First-principles data

ZnAl6SiN8 (space group Pm) by HSE06 → computed bandgap 4.20 eV